Computed values

trigonal Ta3WSe5Te3 in P3m1, No. 156 by rVV10 → mass density 8.525 g/cc, mean nearest-neighbour distance 2.689 Å, unit-cell edge length a 3.538 Å, cell length c 27.03 Å, ⟨d⟩ from the Ta site to its 6 NNs 2.700 Å
SnGe in P63/mmc by r²SCAN → mass density 6.551 g/cc, mean nearest-neighbour distance 2.895 Å, unit-cell edge length a 4.059 Å, cell length c 6.799 Å, shortest distance between tin and a neighbouring atom 2.895 Å
hexagonal LaH3O3 by PBE → mass density 4.335 g/cc, mean nearest-neighbour distance 1.202 Å, unit-cell edge length a 6.610 Å, cell length c 3.845 Å, ⟨d⟩ from the La site to its 15 NNs 2.727 Å [observed: density 4.45 g/cm³ (hexagonal), a = 6.547, c = 3.854 Å]
orthorhombic Nb2O5 in Cmmm, No. 65 by PBE → mass density 4.488 g/cc, mean nearest-neighbour distance 1.942 Å, unit-cell edge length a 3.849 Å, cell length b 13.17 Å, cell length c 3.880 Å, ⟨d⟩ from the Nb site to its 6 NNs 2.004 Å [observed: Nb2O5 (phase not stated): density 4.55 g/cm³]